First-principles data

Compound & Space group & System & measured & Functional & Remark & Result \\
\hline
monoclinic Sn3TiS8 & P2/m, no. 10 & - & - & PET-OMAD-S+D3(BJ) (machine-learned potential) & doubtful: it relaxed to a cell whose proportions differ from the given one's by over 8%; without LO-TO splitting & top optical phonon 354 cm⁻¹ \\
trigonal Mo2Ti2CN3 & P3m1, no. 156 & Sn replacing Ti (Sn_{Ti}) (next to 3 C and 3 N), 1 in 8 & - & DFT (PBEsol) & - & substitution energy 5.4 eV \\
cubic Zn2Ni6N & Fm-3m, no. 225 & (111) facet, 8.3 Å film & - & HSE06 hybrid DFT & - & computed band gap 0.0 eV \\
trigonal Zn4Pd2Pt3 & P-3m1, no. 164 & neutral Zn vacancy (V_{Zn}) (next to 3 Pd, 4 Pt and 1 Zn), 36-atom cell & - & DFT (PBEsol) & - & density of states within about 0.4 eV of the Fermi level 0.354 states/eV per atom \\
Ba5Sr2Au2 & P-3m1 & (11-20) surface, 8.9 Å film & - & AM05 & doubtful: it includes the strain energy of another functional's geometry & surface energy 0.5 J/m² \\
tetragonal Pb2Ru & I4/mcm, no. 140 & - & - & DFT (PBEsol) & - & elastic constant C33 158.2 GPa; elastic constant C44 43.10 GPa; highest zone-centre vibration of the computed cell 180.2 cm⁻¹; Poisson's ratio (Hill average) 0.310; longitudinal speed of sound in a polycrystal 3.556 km/s; transverse speed of sound in a polycrystal 1.866 km/s \\
Ga4N2PAs & Amm2 & Sb substituting for As, 1 in 6 & - & DFT (PBEsol) & - & substitution energy 1.6 eV \\
cubic InAuMg & F-43m, no. 216 & (110) facet, 4.5 Å film & - & r2SCAN meta-GGA & - & surface energy 0.8 J/m² \\
trigonal Pt3TiSi6 & P3m1, no. 156 & - & - & r2SCAN meta-GGA & - & density of states within about 0.4 eV of the Fermi level 0.347 states/eV per atom \\
wurtzite MgTe & - & - & a = 4.54, c = 7.39 Å (wurtzite, 298 K) & HSE06 hybrid DFT & - & lattice constant a 4.577 Å; lattice constant c 7.444 Å \\
monoclinic Be2Hg5Cd3S2Te8 & Pm, no. 6 & - & - & HSE06 hybrid DFT & - & mean electron mass 0.08 electron masses \\
rhombohedral SnPbAg2Cl6 & R3, no. 146 & - & - & DFT (PBEsol) & - & bulk modulus 29 GPa \\
tetragonal SnLa5Te4 & I4/m, no. 87 & Lu replacing La (Lu_{La}) (next to 1 Sn and 5 Te), 1 in 15 & - & rev-vdW-DF2 & - & density of states within about 0.4 eV of the Fermi level 0.499 states/eV per atom \\
rhombohedral Ga5N3P2 & R3m, no. 160 & neutral P on the Ga site (P_{Ga}) (site 3 of 5), 30-atom cell & - & r2SCAN meta-GGA & - & density of states within about 0.4 eV of the Fermi level 0.037 states/eV per atom \\
cubic Ni2As & Fm-3m, no. 225 & - & - & DFT (PBEsol) & - & lowest optical phonon at the zone centre (negative if imaginary) 205.7 cm⁻¹ \\
cubic AlNiRh2 & Fm-3m, no. 225 & (110) facet, 10.4 Å film & - & DFT-LDA & - & density of states within about 0.2 eV of the Fermi level 1.331 states/eV per atom; spin polarisation near the Fermi level -24.89 %; largest spin moment on one atom 0.728 μB \\